First-principles data

According to PBEsol, Sr₂ScZrO₆ [P2₁/c, #14] has a density of states within about 0.4 eV of the Fermi level of 0.887 states/eV per atom, a shear modulus (Hill average) of 66.58 GPa, a Young's modulus (Hill average) of 172.1 GPa, a Poisson's ratio (Hill average) of 0.293, a longitudinal speed of sound in a polycrystal of 6.745 km/s and a transverse speed of sound in a polycrystal of 3.651 km/s.
According to r2SCAN, Pd3Te4 [C2/m] has a density of states within about 0.4 eV of the Fermi level of 0.499 states/eV per atom.
According to HSE06, Ba₈Pt₃S [R3̄m, #166] has a density of states within about 0.4 eV of the Fermi level of 0.606 states/eV per atom, a shear modulus (Hill average) of 6.54 GPa, a Young's modulus (Hill average) of 17.17 GPa, an elastic constant C11 of 34.02 GPa, an elastic constant C12 of 11.82 GPa and an elastic constant C13 of 7.65 GPa.
At the r2SCAN+SOC level, Rh₂PtIn [I4/mmm, #139] shows a density of states within about 0.4 eV of the Fermi level of 1.005 states/eV per atom.
According to r2SCAN, AuCu [Pmma, #51] has a density of states within about 0.4 eV of the Fermi level of 0.271 states/eV per atom.
At the LDA level, Fe₄Co [P3̄m1, #164] shows a density of states within about 0.4 eV of the Fermi level of 1.425 states/eV per atom.
At the r2SCAN+SOC level, Hf₂Zr₂GaSi [C2, #5] shows a density of states within about 0.4 eV of the Fermi level of 0.739 states/eV per atom and an energy of mixing from Zr4GaSi and Hf4GaSi in the I422 structure of 4.814 meV/atom.
According to HSE06, a Biᵢ× center in Pd₈In₂Bi [P4/mmm, #123] (33-atom host supercell) has a density of states within about 0.4 eV of the Fermi level of 0.270 states/eV per atom.
According to HSE06+D3(BJ), a Sb(Se) center (site 3 of 4) in 4H(a)-TaSe₂ (site fraction 1/24) has a density of states within about 0.4 eV of the Fermi level of 0.561 states/eV per atom.
At the rVV10 level, an In(V) center in VMoO₅ [P4/n, #85] (site fraction 1/4) shows a density of states within about 0.4 eV of the Fermi level of 0.128 states/eV per atom, a spin polarisation near the Fermi level of 88.62 %, a net spin moment of the cell of 2 μB and a largest spin moment on one atom of 0.493 μB.
According to HISS, Cu₂SiSe₄ [I4̄2m, #121] has a density of states within about 0.4 eV of the Fermi level of 0.585 states/eV per atom.
At the optB88-vdW level, HfW₃N₂ [P4mm, #99] shows a density of states within about 0.4 eV of the Fermi level of 0.335 states/eV per atom.